According to optPBE-vdW, a selenium atom occupying an oxygen lattice site in eta-carbide-type Ti3Cu3O (1 in 4) has a density of states within about 0.4 eV of the Fermi energy of 0.974 states/eV per atom.